We ran HSE06 on RbBaC2O6 [C2/c] and found that its calculated VBM–CBM gap is 0.00 eV.